Computed values

Calculations on orthorhombic Ag3Cu3In2 (space group Pmm2) with DFT (PBEsol) yield a formation energy of 0.17 eV/atom.